Calculated properties

## Al/Ru-terminated RuAl(110) with one Ru atom 2.1 Å below the surface replaced by Ag
rev-vdW-DF2 results
vertical offset of Ag above the highest atoms of the clean substrate: -2.10 angstrom
distance of Ag from the ideal lattice position: 0.01 angstrom
Ag–Al nearest-neighbour distance: 2.66 angstrom
Ag–Ru nearest-neighbour distance: 2.91 angstrom
Ag Bader charge: -0.91 e
maximum atomic displacement d_max in the host: 0.17 angstrom

## Ag_Ni defect 4.3 Å beneath the Al-terminated (100) surface of NiAl
rev-vdW-DF2 results
remark: run without spin, though it may be magnetic
vertical offset of Ag above the highest atoms of the clean substrate: -4.23 angstrom
distance of Ag from the ideal lattice position: 0.08 angstrom
Ag–Al nearest-neighbour distance: 2.60 angstrom
Ag–Ni nearest-neighbour distance: 2.84 angstrom
Ag Bader charge: -1.50 e
maximum atomic displacement d_max in the host: 0.22 angstrom